Simulation summary

Crystal & Space group & Functional & Remark & In$_3$Bi$_2$–In$_3$Pt$_2$ mixing energy (P$\bar{3}$m1 endmembers as reference) [meV atom⁻¹] \\
\hline
Bi1 In3 Pt1 & No. 8 & HSE06 & doubtful: the cell and its end members may not have kept one structure & 25.35 \\